ωB97X-D3(BJ) gives the exchange reaction Zr(CH3)2F2(g) + Al(CH3)3(g) → Zr(CH3)3F(g) + Al(CH3)2F(g) a Zr-C distance (new bond in the first product) of 2.21 Å, a Zr-C Mayer bond order (new bond in the first product) of 1.00, a Hirshfeld charge on the Zr in the first product of 0.82 e, a Al-F distance (new bond in the second product) of 1.67 Å, a Al-F Mayer bond order (new bond in the second product) of 1.06 and a Hirshfeld charge on the Al in the second product of 0.65 e.